With r2SCAN+rVV10, we obtain for rhombohedral Cs4NaBi2 (R-3m) a highest ²⁰⁹Bi NQR frequency of 180.79 MHz.
With r2SCAN+D4, we obtain for monoclinic Bi4Cl3F (Cm) a highest ²⁰⁹Bi NQR frequency of 302.2 MHz.